We ran r²SCAN on Mg substituting for Si paired with a Si-on-N antisite in beta-trisilicon tetranitride (P6₃/m, No. 176) (charge +1, on the N site with 3 Si at 1.73 Å) (remark: such values missed their lab check) and found that its initial-state N 1s core-level shift ΔEB with respect to the perfect crystal for the atom at 1.8 Å from the defect centre is 0.64 eV, its initial-state N 1s core-level binding-energy shift relative to the perfect crystal, averaged over 2 atoms 1.9 Å from the defect center is 0.55 eV, its initial-state N 1s core-level shift ΔEB with respect to the perfect crystal for the atom at 2.9 Å from the defect centre is 1.31 eV, its initial-state N 1s core-level binding-energy shift relative to the perfect crystal, averaged over 2 atoms 3.1 Å from the defect center is 0.92 eV, its initial-state N 1s core-level binding-energy shift relative to the perfect crystal, averaged over 2 atoms 3.4 Å from the defect center is 0.67 eV and its initial-state N 1s core-level shift ΔEB with respect to the perfect crystal for the atom at 3.5 Å from the defect centre is 0.55 eV.

We ran r²SCAN on Zr substituting for Al paired with interstitial H in wurtzite aluminium nitride (charge 0) (remark: such values missed their lab check) and found that its initial-state N 1s core-level binding-energy shift relative to the perfect crystal, averaged over 2 atoms 4.1 Å from the defect center is -0.15 eV.

When Mg substituting for B paired with a vacancy on the B sublattice in h-boron nitride (at the measured lattice, charge -2) is calculated with r²SCAN (remark: such values missed their lab check), the initial-state N 1s core-level shift ΔEB with respect to the perfect crystal for the atom at 3.2 Å from the defect centre is -2.15 eV, the initial-state N 1s ΔBE referenced to the defect-free host (1 atom, distance to defect center 3.4 Å, algebraic minimum over 2 nonequivalent sites at that distance) is -1.60 eV, the initial-state N 1s core-level binding energy shift relative to the pristine crystal for an atom 3.4 Å from the defect center (higher value of 2 inequivalent site types at that distance) is -1.00 eV, the initial-state N 1s ΔBE referenced to the defect-free host (1 atom, distance to defect center 3.6 Å, algebraic minimum over 2 nonequivalent sites at that distance) is -3.20 eV and the initial-state N 1s core-level binding energy shift relative to the pristine crystal for an atom 3.6 Å from the defect center (higher value of 2 inequivalent site types at that distance) is -2.03 eV.